DFT results

An aluminum interstitial (Alᵢ) in gallium(III) nitride (net charge +1 e) was studied in HSE (remark: rough, as an atom is too loosely held to be harmonic), where its stretching force constant between Al and N (the 3 nearest N) equals 7.6 eV/Å², its stretching force constant between Al and N (the 4th nearest N) equals 2.8 eV/Å² and its stretching force constant between Al and Ga (the nearest Ga) equals 14.7 eV/Å².